Simulation summary

β-Si3N4 [P63/m], Na_i center, q = +1
functional: HSE06
remark: rough, as an atom is too loosely held to be harmonic
smallest eigenvalue of the on-site force-constant matrix of Na: 0.4 eV/Å²
middle eigenvalue of the on-site force-constant matrix of Na: 6.9 eV/Å²
on-site IFC of Na (stiffest axis): 6.9 eV/Å²